Relaxed structures from a DFT study of the reaction Si3H8* + Br* → SiH3SiH2SiH2* + HBr* on Si-terminated NbSi2(10-12) precovered with 6.5 Br per nm²

They can include metastable forms and reference structures, such as a clean host or a free molecule. Learned potentials proposed many of the starting structures, and made any amorphous part.

A slab (Br10Nb27Si60), relaxed in rev-vdW-DF2 with the first 45 atoms held:
97
Lattice="14.3393 0 0 -4.658 10.7008 0 0 0 27.5" pbc="T T F"
Si 10.837 1.617 6
Si 6.56 2.243 6.037
Si -0.275 5.184 6
Si 9.787 5.81 6.037
Si 2.952 8.751 6
Si -1.325 9.377 6.037
Si 13.782 0.504 6.487
Si 2.67 4.071 6.487
Si 5.897 7.638 6.487
Nb 8.364 0.541 6.881
Si 4.105 1.081 6.863
Nb 11.592 4.108 6.881
Si 7.332 4.648 6.863
Nb 0.479 7.674 6.881
Si 10.559 8.215 6.863
Nb 0.284 2.986 7.313
Nb 3.511 6.553 7.313
Nb 6.738 10.12 7.313
Nb 1.702 0.082 7.744
Nb 4.929 3.648 7.744
Nb 8.156 7.215 7.744
Si 9.119 3.031 7.763
Si -1.993 6.598 7.763
Si 1.234 10.165 7.763
Si 12.238 1.901 8.138
Si 1.126 5.468 8.138
Si 4.353 9.035 8.138
Si 6.803 2.023 8.588
Si 2.526 2.649 8.626
Si 10.03 5.59 8.588
Si 5.753 6.216 8.626
Si -1.082 9.157 8.588
Si 8.981 9.783 8.626
Si 9.748 0.911 9.076
Si -1.364 4.478 9.076
Si 1.863 8.045 9.076
Nb 4.331 0.947 9.47
Si 0.071 1.487 9.451
Nb 7.558 4.514 9.47
Si 3.298 5.054 9.451
Nb 10.785 8.081 9.47
Si 6.525 8.621 9.451
Nb 10.589 3.393 9.901
Nb -0.523 6.96 9.901
Nb 2.704 10.526 9.901
Si 5.079 3.429 10.325
Nb 0.891 4.072 10.348
Si 8.325 6.997 10.324
Nb 4.118 7.628 10.286
Si -2.801 10.568 10.342
Nb 12.018 0.497 10.364
Si 8.174 2.321 10.71
Si 11.397 5.868 10.692
Si 0.331 9.413 10.709
Si 1.742 6.671 11.134
Si 9.241 9.532 11.118
Si 2.669 2.402 11.235
Si 12.856 3.108 11.22
Si 5.949 5.975 11.204
Si 4.974 10.2 11.158
Si 8.89 4.914 11.742
Si -2.157 8.466 11.742
Si 5.733 1.306 11.757
Nb 0.266 1.347 12.013
Si 10.316 1.821 12.04
Nb 3.555 4.991 11.971
Si -0.802 5.438 12.047
Nb 6.735 8.477 12.01
Si 2.593 8.996 12.106
Nb 3.367 0.183 12.422
Nb 6.558 3.772 12.434
Nb 9.785 7.347 12.447
Nb 11.125 4.386 12.847
Nb 7.996 0.787 12.859
Si 4.398 7.503 12.887
Nb 0.141 7.886 12.856
Si 1.255 4.731 12.99
Si 4.211 2.745 13.071
Si 8.015 10.413 13.111
Si 7.404 6.312 13.243
Si 12.277 1.97 13.32
Si -3.717 9.857 13.349
Si 8.868 3.152 13.483
Si -2.26 6.715 13.49
Si 1.03 10.198 13.489
Si 5.188 9.845 13.75
Si 2.331 6.754 13.904
Br 0.684 2.87 14.355
Br 3.609 1.455 14.947
Br 6.074 5.001 14.871
Br 9.077 6.657 15.063
Br 11.767 3.404 15.321
Br -1.035 7.473 15.328
Br 6.919 0.255 15.355
Br -3.916 9.977 15.663
Br 5.651 9.375 15.949
Br 2.66 6.329 16.118
